Simulation summary

We ran optPBE-vdW on Ag2Te2S (No. 2) and found that its DOS near E_F (about ±0.4 eV) is 0.400 states/eV per atom.
When a sheet of PdN2O6 (No. 14) (layer count 2) is calculated with HSE, the E_vac − E_VBM is 8.30 eV.
When a V_Ni (q = 0) center (site 3 of 4) in Hf2PdNi9 (No. 123) (vs. pure elements, 48 atoms/cell) is calculated with r2SCAN+rVV10 (remark: doubtful: it includes the strain energy of another functional's geometry), the E_f is 1.63 eV.
We ran PBEsol+SOC on a Cl_O center in BaCu2O4 (No. 88) (site fraction 1/16) and found that its total spin moment m_s of the cell is 0.997 Bohr magnetons, its max. atomic spin moment m_s is 0.287 Bohr magnetons and its maximum absolute m_orb over all atomic sites is 0.017 Bohr magnetons.